compound; space group; case; theory; remark; result
AgLi₃H₈N₄; I-4; +1.5% equibiaxial strain in (001); HSE06@PBE; -; computed minimum direct band gap 3.534 eV
indium bismuthide (InBi); Pmmn; -; PET-OMAD-S (machine-learned potential); without LO-TO splitting; highest-frequency Γ mode without LO–TO splitting 120 1/cm
Li₄OI₂; -; atomically thin sheet, biaxial strain ε_∥ = +1.5%; DFT-HSE06; -; computed band-gap energy 5.4 eV
Mn₅Si₃; P6₃/mcm; -; RPBE; -; D(E) averaged from about 0.4 eV below to about 0.4 eV above E_F 1.149 states/eV per atom